Simulation summary

## trigonal NbMo$_{3}$Se$_{6}$Te$_{2}$ (No. 156)
rev-vdW-DF2 results
density of states within about 0.4 eV of the Fermi level: 0.257 states/eV per atom

## tetragonal MnAuAg (No. 107)
r²SCAN+rVV10 results
formation energy: -0.18 eV per atom